Simulation summary

compound; symmetry; system; theory; remark; result
alpha-quartz silica; No. 154; As_Si-Va_O pair, charge 0, spin 1/2, about C1 symmetry, nucleus: As with 3 O at 1.77 to 1.78 Å, part of the defect, 2.93 Å from the atom with the most spin; DD-PBE0 on HSE06 geometries; -; "quadrupole coupling eQVzz/h of ⁷⁵As -186 MHz; net spin on the atom (in its Voronoi cell) 0.167 electrons"
gallium arsenide; -; Va_As, charge +2, spin 1/2, about C3v symmetry, nucleus: As with 4 Ga at 2.45 to 2.46 Å, 6.03 Å from the atom with the most spin, mean of 6 alike; r2SCAN on HSE06 geometries; "this charge is never the stable one; the sign means little, as η is near 1"; quadrupole coupling eQVzz/h of ⁷⁵As 9.09 MHz
diamond cubic Si; Fd-3m; As on Si's site next to a vacancy of Si, charge 0, spin 1/2, about Cs symmetry, nucleus: As with 3 Si at 2.40 to 2.41 Å, part of the defect, 3.75 Å from the atom with the most spin; HSE06 hybrid DFT; -; "quadrupole coupling eQVzz/h of ⁷⁵As -91.7 MHz; field-gradient asymmetry η 0.06; net spin on the atom (in its Voronoi cell) 0.013 electrons; net s spin on the atom (in its PAW sphere) 0.002 electrons; net p spin on the atom (in its PAW sphere) 0.002 electrons; net d spin on the atom (in its PAW sphere) 0.001 electrons"